First-principles data

- BaSrTiO4 [C2/m]: HSE computed band gap 5.3 eV
- Al2KS2I3 [P-1]: GGA-PBE formation energy -1.1 eV/atom